Computed values

r2SCAN predicts that FGaO (P4$_{1}$2$_{1}$2) (at 300 K) has a 100 × F$_{cubic}$/F$_{harmonic}$ at classical thermal displacements of 15, a four-phonon percentage of the total scattering rate of heat-carrying phonons of 7 and a coherence contribution to lattice thermal conductivity in percent of 3.

r2SCAN gives Na$_{3}$O$_{4}$Ru (C2/m) (at 300 K) an a-axis lattice thermal conductivity of a single 100 nm grain of 1.9 W/m-K, a lattice thermal conductivity along the b axis within a single 100 nm grain of 1.5 W/m-K and an intragrain lattice thermal conductivity along c for a grain size of 100 nm of 1.9 W/m-K.

r2SCAN predicts that CaGa2P2 (P63/mmc) has a frequency of the highest phonon mode of 361 cm-1, an ω$_{LO}$,max at Γ of 361 cm-1, a phonon band centre of 211 cm-1, a T$_{D}$ derived from the average phonon frequency of 405 K, a max. phononic bandgap width of 0 cm-1 and a zero-point vibrational energy (ZPVE) of 39.2 meV per atom.

r²SCAN+rVV10 predicts that AuSO4 (P-1) has a mean on-site force constant Φ$_{ii}$ of Au of 300 N/m, a mean on-site force constant Φ$_{ii}$ of S of 1104 N/m and a mean on-site force constant Φ$_{ii}$ of O of 359 N/m.

r²SCAN+SOC gives holes in MoN$_{2}$ (P6$_{3}$/mmc) (remark: The undoped crystal's own electrons and holes change the coefficient by 10 μV/K or more up to 10¹⁸ per cm³ at 900 K, and the second set's often at heavier doping and lower temperature too. Those values hang on the gap, and on giving electrons and holes the same relaxation time. r2SCAN usually makes a gap too narrow. HSE06 gives these bands a gap of 1.50 eV) a Seebeck coefficient at room temperature and a carrier concentration of 1e+18 cm⁻³ of 474 uV/K, a Seebeck coefficient at room temperature and a carrier concentration of 1e+19 cm⁻³ of 282 uV/K, a Seebeck coefficient at room temperature and a carrier concentration of 1e+20 cm⁻³ of 130 uV/K and a Seebeck coefficient at room temperature and a carrier concentration of 1e+21 cm⁻³ of 41 uV/K.

r2SCAN gives C36 NbZn2 (P63/mmc) a phonon energy at which the cumulative resistivity at 77 K reaches 50% of its total of 20 meV.

r2SCAN predicts that B$_{2}$CrIr$_{5}$Sc$_{2}$ (P4/mbm) has a phonon free energy at 50 K of 44 meV per atom, a phonon free energy at 100 K of 42 meV per atom, a phonon free energy at 200 K of 27 meV per atom, a phonon free energy at 298 K of 3 meV per atom, a phonon free energy at 600 K of -112 meV per atom and a phonon free energy at 1000 K of -322 meV per atom.

HSE06+SOC gives S$_{3}$SeW$_{2}$ (Pm) an undoped thermopower S at 900 K with relaxation time inversely proportional to the DOS of 392 uV/K.

HSE06+SOC gives holes in rocksalt CdO a Seebeck coefficient at 600 K and a carrier concentration of 1e+18 cm⁻³ of 839 uV/K, a Seebeck coefficient at 600 K and a carrier concentration of 1e+19 cm⁻³ of 643 uV/K, a Seebeck coefficient at 600 K and a carrier concentration of 1e+20 cm⁻³ of 445 uV/K and a Seebeck coefficient at 600 K and a carrier concentration of 1e+21 cm⁻³ of 250 uV/K.

r²SCAN+SOC predicts that mobile electrons in BeO$_{2}$Zn (I$\bar{4}$2d) has a Seebeck coefficient at room temperature and a carrier concentration of 1e+18 cm⁻³ of -370 uV/K, a Seebeck coefficient at room temperature and a carrier concentration of 1e+19 cm⁻³ of -183 uV/K and a Seebeck coefficient at room temperature and a carrier concentration of 1e+20 cm⁻³ of -54 uV/K.

r2SCAN predicts that Sr5Co2N4 (P4/ncc) (at 300 K) has a phonon frequency below which 50% of the heat is carried of 41 cm-1 and a phonon frequency below which 90% of the heat is carried of 90 cm-1.

r2SCAN gives Ag2InGaS4 (I-4) an electron–LO-phonon coupling constant α$_{e}$ of 0.396, an e⁻ polaron binding energy of 14 meV, an effective mass of the electron polaron of 0.17 m_e, a Fröhlich α (holes) of 0.887, a polaron binding energy for holes of 32 meV and an effective longitudinal optical phonon frequency of 35 meV.

r2SCAN predicts that TiMnIrGe (F-43m) has an electron–LO-phonon coupling constant α$_{e}$ of 0.260, an e⁻ polaron binding energy of 11 meV, an effective mass of the electron polaron of 0.58 m_e, a Fröhlich α (holes) of 0.211, a polaron binding energy for holes of 8.7 meV and a m$_{pol}$ (holes) of 0.41 m_e.

r²SCAN+rVV10 predicts that CuInGeSe4 (I-4) has a convex hull distance ΔE$_{hull}$ of 0.0 meV per atom, an E$_{coh}$ per atom of 3.54 eV per atom and a crystal density of 5.35 g/cc.

r2SCAN predicts that Pb$_{3}$Th (Pm$\bar{3}$m) has a frequency-pressure slope of the highest phonon mode of 3.8 cm-1/GPa, a Grüneisen parameter of the highest-frequency mode of 2.40, a minimum mode Grüneisen parameter γ$_{min}$ (ω ≥ 50 cm-1) of 1.5 and a volumetric elastic modulus of 64 GPa.

r²SCAN+U gives Al$_{2}$FeO$_{8}$Te (Cmmm) a mean on-site force constant Φ$_{ii}$ of Fe of 521 N/m, a mean on-site force constant Φ$_{ii}$ of Al of 288 N/m, a mean on-site force constant Φ$_{ii}$ of Te of 758 N/m and a mean on-site force constant Φ$_{ii}$ of O of 288 N/m.